Calculated properties

## chlorinated monoclinic HfO2(-111), with 2.3 terminal Cl and 6.9 bridging Cl per nm², MoO2Cl2 adsorbed, 1.31 nm² cell
r²SCAN+rVV10 results
remark: includes the strain of a crowded layer
shortest distance from the molecule's Mo to the surface's Cl: 3.36 Å
net Bader charge of the adsorbed molecule: -0.01 e